melt-quenched amorphous InGaZnO4 (quench rate 270 K/ps), O atom (bonded to 1 In, 1 Ga and 2 Zn; to 1 In, 1 Ga and 1 Zn without the defect; 2.52 Å from the defect) at an O vacancy holding one H (charge -1; as H on metal; the missing O was bonded to 1 In, 1 Ga and 1 Zn; nearest metals Zn at 1.6 Å, In at 2.0 Å, Ga at 2.5 Å, Zn at 3.1 Å and Zn at 3.5 Å) / HSE06 on r2SCAN geometries (remark: such values missed their lab check; a learned potential made the glass; it may ionize in a larger cell; metals trap two of the electrons, and in HSE06 such forms are almost never as stable as charge +1; includes a lasting rearrangement of the glass) / nuclear quadrupole coupling constant C_Q of ¹⁷O: -2.18 MHz